Calculated properties

r2SCAN gives tetragonal C1 N1 Ti1 Zr1 [P4mm] an average DOS within approximately ±0.4 eV of the Fermi level of 0.251 states/eV per atom.
SevenNet-0 (machine-learned potential) gives cubic Pb1 Sn1 Ta6 [F4$_{1}$32] an atomic volume of 19.1 Å3/atom.
PET-OMAD-S (machine-learned potential) gives a neutral Zn-on-Y antisite (site 3 of 3) in Y5IrZn4 [P4/mmm] (40-atom cell, from the pure elements) an E$_{form}$ of 1.35 eV.
r2SCAN predicts that neutral Ga on the As site (site 3 of 4) in orthorhombic As4 Ga5 In1 P2 [Pmm2] (24-site supercell) has an average outward movement of the atoms coordinating the defect site of 0.014 Å and a maximum atomic displacement in the host lattice of 0.113 Å.
PBEsol predicts that monoclinic Ga2 Nb1 V2 [C2/m] has a formation energy per atom of -0.23 eV per atom.
HSE06 predicts that the (010) surface of TaW2Mo [Immm] (4.5 Å film) has an average DOS within approximately ±0.2 eV of the Fermi level of 0.834 states/eV per atom.
WC predicts that the (100) surface of Mg7InSn2 [I4/mmm] (9.6 Å film) has an average DOS within approximately ±0.2 eV of the Fermi level of 0.320 states/eV per atom.
PBEsol predicts that monoclinic Ag7 Ca3 Zn2 [C2/m] has an average DOS within approximately ±0.4 eV of the Fermi level of 0.479 states/eV per atom.
PBEsol gives the (11$\bar{2}$0) trigonal C2 Ga2 Mo1 Ta3 surface [P3m1] (7.7 Å thick layer) an average DOS within approximately ±0.2 eV of the Fermi level of 0.648 states/eV per atom.
vdW-DF2 predicts that Ca at the Sr position (site 1 of 2) in trigonal Li1 O9 Ru2 Sr3 [P$\bar{3}$] (1 in every 9 substituted) (remark: doubtful: it includes the strain energy of another functional's geometry) has a substitution energy E$_{sub}$ of 0.44 eV.
r2SCAN+rVV10 predicts that the (001) surface of NaP [P212121] (15.1 Å film) has an ionization energy of 2.63 eV.
PBEsol gives a neutral O interstitial in cubic Cr1 Fe4 Ir1 [F$\bar{4}$3m] (24-site supercell, all Δμ = 0 relative to the elemental phases) (remark: doubtful: the cells may differ in a second way, such as a distortion that only some of them made, so their differences needn't come from the stated change) an E$_{form}$ of 0.88 eV.
HISS gives the (10$\bar{1}$0) hexagonal Co1 Nb1 P1 surface [P$\bar{6}$2m] (5.2 Å thick layer) (remark: doubtful: it includes the strain energy of another functional's geometry) a surface energy per unit area of 3.00 J/m2.
r2SCAN predicts that Cd at the Ag position (site 2 of 2) in monoclinic Ag3 O8 Pd1 Sc3 [C2/m] (1 in every 6 substituted) (remark: doubtful: the cells may differ in a second way, such as a distortion that only some of them made, so their differences needn't come from the stated change) has an average distance from the dopant site to its 2 nearest neighbors of 2.342 Å and a relative change in mean atomic volume of -4.682 %.
r2SCAN predicts that the (111) cubic In2 La6 N1 surface [Fm$\bar{3}$m] (17.5 Å thick layer) has an average DOS within approximately ±0.2 eV of the Fermi level of 0.970 states/eV per atom.
WC predicts that orthorhombic Al1 As1 Ga1 Sb1 [Pmm2] (remark: doubtful: it includes the strain energy of another functional's geometry) has a formation energy per atom of -0.25 eV per atom.
HSEsol predicts that Ge at the C position (next to 3 Hf and 3 V) in trigonal C3 Hf2 V1 [P$\bar{3}$m1] (1 in every 12 substituted) has an average DOS within approximately ±0.4 eV of the Fermi level of 0.236 states/eV per atom.
HISS predicts that the (100) tetragonal Co1 Ni4 Pt4 surface [I4/mmm] (7.9 Å thick layer) (remark: doubtful: it includes the strain energy of another functional's geometry) has a surface energy per unit area of 1.73 J/m2.
MACE-MPA-0+D3(BJ) (machine-learned potential) gives monoclinic Ba1 Bi1 Cu1 Se3 [P2$_{1}$/m] (remark: without LO-TO splitting) a highest optical phonon frequency at Γ of 182 1/cm.
WC gives tetragonal Ag1 Pt6 Zr1 [P4/mmm] an average DOS within approximately ±0.4 eV of the Fermi level of 0.788 states/eV per atom.
r2SCAN+rVV10 gives cubic Ca1 Co1 H6 Na1 [F$\bar{4}$3m] an average electron effective mass of 0.71 m_0.
HSE06 gives the (110) monoclinic C3 O2 Ti6 surface [C2/m] (8.7 Å thick layer) a calculated E$_{g}$ of 0.00 eV.
r2SCAN gives orthorhombic Rh1 Zr1 [Cmcm] an average DOS within approximately ±0.4 eV of the Fermi level of 0.497 states/eV per atom, a Hill shear modulus of 54.96 GPa, an E$_{Hill}$ of 149.1 GPa, a Poisson's ratio (Voigt–Reuss–Hill average) of 0.357, an aggregate compressional wave velocity V$_{P}$ of 5.260 km/s and a transverse sound velocity v$_{t}$ of the polycrystalline aggregate of 2.482 km/s.
HISS predicts that the (110) tetragonal Co2 Pt1 surface [I4/mmm] (9.3 Å thick layer) (remark: doubtful: the cells may be in different spin or electronic states, so their differences needn't come from the stated change) has a maximum atom-resolved spin moment of 2.327 Bohr magnetons.